When CsNaAc2O4 (space group P63/mmc) is calculated with r2SCAN, the electronic permittivity is 3.62, the lowest optical vibration at Γ is 18 cm⁻¹, the highest vibration at Γ, with the longitudinal shift is 452 cm⁻¹, the mean frequency of the polar vibrations is 133 cm⁻¹ and the ions' part of the static permittivity is 16.8.

When Ba3Hg2O5 (space group P-3m1) is calculated with r2SCAN, the electronic permittivity is 3.63.

We ran LDA on lead iodide (PbI2) (space group P-3m1) and found that its electronic permittivity is 7.02, its lowest optical vibration at Γ is 66 cm⁻¹ and its highest vibration at Γ, with the longitudinal shift is 126 cm⁻¹. In the lab, it shows an electronic permittivity of 6.1 (in the basal plane, infrared reflectivity).

When calcium tantalum oxynitride (CaTaO2N) (space group Pmc21) is calculated with r2SCAN, the electronic permittivity is 6.11, the lowest optical vibration at Γ is 81 cm⁻¹, the highest vibration at Γ, with the longitudinal shift is 1005 cm⁻¹, the total width of the hyperbolic ranges is 662 cm⁻¹ and the lowest polar vibration is 105 cm⁻¹.

When SrBe3O4 (space group P-62c) is calculated with r2SCAN, the electronic permittivity is 2.98, the lowest optical vibration at Γ is 98 cm⁻¹, the highest vibration at Γ, with the longitudinal shift is 1108 cm⁻¹ and the mean frequency of the polar vibrations is 225 cm⁻¹.

When Zn3WO6 (space group R3) is calculated with HSE06, the electronic permittivity is 4.43, the lowest optical vibration at Γ is 58 cm⁻¹ and the highest vibration at Γ, with the longitudinal shift is 884 cm⁻¹.

We ran r2SCAN on K2Al2Sb2O7 (space group P-3m1) and found that its electronic permittivity is 3.01, its lowest optical vibration at Γ is 49 cm⁻¹ and its highest vibration at Γ, with the longitudinal shift is 1020 cm⁻¹.

We ran r2SCAN on LiSbS2 (space group C2/c) and found that its electronic permittivity is 10.67.

We ran r2SCAN on KBrO3 (space group R3m) and found that its electronic permittivity is 2.76, its lowest optical vibration at Γ is 98 cm⁻¹, its highest vibration at Γ, with the longitudinal shift is 840 cm⁻¹ and its mean frequency of the polar vibrations is 120 cm⁻¹.

We ran r2SCAN on TlAgZnTe2 (space group I-4m2) and found that its electronic permittivity is 11.68.

We ran r2SCAN on ThVN3 (space group R3c) and found that its electronic permittivity is 13.89, its lowest optical vibration at Γ is 92 cm⁻¹ and its highest vibration at Γ, with the longitudinal shift is 880 cm⁻¹.

When V2MoO8 (space group Cm) is calculated with r2SCAN, the electronic permittivity is 5.52, the lowest optical vibration is -114 cm⁻¹, the highest vibration at Γ, with the longitudinal shift is 1088 cm⁻¹, the largest principal refractive index is 2.57 and the largest principal Born charge of V is 7.20 e.

When Ga2SiO5 (space group Cmc21) is calculated with r2SCAN, the electronic permittivity is 2.80, the lowest optical vibration at Γ is 78 cm⁻¹ and the highest vibration at Γ, with the longitudinal shift is 1131 cm⁻¹.

When KScS2 (space group R-3m) is calculated with r2SCAN, the electronic permittivity is 5.14.

We ran r2SCAN on Ca2PdTiO6 (space group P21/c) and found that its electronic permittivity is 7.87, its lowest optical vibration at Γ is 123 cm⁻¹, its highest vibration at Γ, with the longitudinal shift is 747 cm⁻¹ and its mean frequency of the polar vibrations is 235 cm⁻¹.

We ran r2SCAN on IrNbO2Cl4 (space group C2/m) and found that its electronic permittivity is 5.79.

When LaB2N3 (space group P63/mcm) is calculated with r2SCAN, the electronic permittivity is 5.53, the lowest optical vibration at Γ is -77 cm⁻¹ and the highest vibration at Γ, with the longitudinal shift is 1340 cm⁻¹.

We ran r2SCAN on Na5LuW4O16 (space group C2/m) and found that its electronic permittivity is 2.84, its lowest optical vibration at Γ is 50 cm⁻¹ and its highest vibration at Γ, with the longitudinal shift is 1003 cm⁻¹.

We ran r2SCAN on NaMgAs (space group P63mc) and found that its electronic permittivity is 7.76.

We ran r2SCAN on TlAsTe2 (space group R-3m) and found that its electronic permittivity is 33.97.

When La2Zr3O9 (space group P-1) is calculated with r2SCAN, the electronic permittivity is 4.66, the lowest optical vibration at Γ is 84 cm⁻¹, the highest vibration at Γ, with the longitudinal shift is 742 cm⁻¹ and the mean frequency of the polar vibrations is 198 cm⁻¹.

We ran r2SCAN on SiAsBr (space group P21/m) and found that its electronic permittivity is 6.18.

When Ag2ZnF4 (space group I4/mmm) is calculated with r2SCAN, the electronic permittivity is 2.99, the lowest optical vibration is 24 cm⁻¹ and the highest vibration at Γ, with the longitudinal shift is 515 cm⁻¹.

We ran r2SCAN on ferrielectric CIPS and found that its electronic permittivity is 6.44.

When Tl4Br3Cl (space group P4/mmm) is calculated with r2SCAN, the electronic permittivity is 5.55.

We ran r2SCAN on lead bismuth oxybromide (PbBiO2Br) (space group P4/mmm) and found that its electronic permittivity is 5.72, its lowest optical vibration at Γ is 26 cm⁻¹, its highest vibration at Γ, with the longitudinal shift is 494 cm⁻¹ and its mean frequency of the polar vibrations is 79 cm⁻¹.

When Be(N3)Cl (space group P21/m) is calculated with r2SCAN, the electronic permittivity is 2.93.

We ran r2SCAN on RbVB2O6 (space group Pna21) and found that its electronic permittivity is 3.31, its lowest optical vibration at Γ is 48 cm⁻¹ and its highest vibration at Γ, with the longitudinal shift is 1511 cm⁻¹.

When SrTiGeO5 (space group P21/c) is calculated with r2SCAN, the electronic permittivity is 4.21, the lowest optical vibration at Γ is 52 cm⁻¹, the highest vibration at Γ, with the longitudinal shift is 880 cm⁻¹, the lowest polar vibration is 90 cm⁻¹ and the static birefringence is 2.37.

We ran r2SCAN on Tl2CdSiTe4 (space group I-42m) and found that its electronic permittivity is 10.61.

We ran r2SCAN on ferroelectric perovskite cadmium titanate (space group Pna21) and found that its electronic permittivity is 6.15, its lowest optical vibration at Γ is 84 cm⁻¹ and its highest vibration at Γ, with the longitudinal shift is 785 cm⁻¹.

When LaBiAl2O6 (space group R3) is calculated with HSE06, the electronic permittivity is 4.78, the lowest optical vibration at Γ is 77 cm⁻¹ and the highest vibration at Γ, with the longitudinal shift is 765 cm⁻¹.